Calculated properties

crystal & case & method & remark & thermochemical threshold energy at 0 K [eV] \\
\hline
the gas-phase dissociative ionization e⁻ + C4F10 → n-C3F7 + CF3⁺ + 2 e⁻ & parent molecule: decafluorobutane & ωB97M-V//ωB97X-D3(BJ) & - & 12.84 \\
gas-phase dissociative electron attachment e⁻ + Ru(allyl)Br → RuBr⁻ + allyl & - & r2SCAN-D4//ωB97X-D3(BJ) & not checked against measurements & 1.66 \\
gas-phase EI fragmentation AlHCl₂ + e⁻ → [AlCl₂]⁺ + H + 2e⁻ & - & r2SCAN-D4//ωB97X-D3(BJ) & not checked against measurements & 11.34 \\
fragmentation of an isolated PCl₂(NCO) molecule into PCl₂⁻ and NCO upon electron attachment & - & CCSD(T)//ωB97X-D3(BJ) & not checked against measurements & 1.94 \\